Simulation summary

Crystal; Symmetry; Method; Elastic constant C44 [GPa]; Poisson's ratio (Hill average); Longitudinal speed of sound in a polycrystal [km/s]; Transverse speed of sound in a polycrystal [km/s]; Elastic Debye temperature [K]
ZrCuGe; I4/mmm; PET-OMat-S (machine-learned potential); 59.31; 0.263; 5.395; 3.059; 397.1
W2CoNiSi2; R-3m; PET-OMat-S (machine-learned potential); 73.66; 0.408; 4.814; 1.896; 260.4
MgScZn; P4/nmm; PET-OMat-S (machine-learned potential); 51.43; 0.238; 5.109; 2.997; 363.1
CrNi6Sn; P4/mmm; PET-OMat-S (machine-learned potential); 103.4; 0.298; 5.597; 3.002; 436.1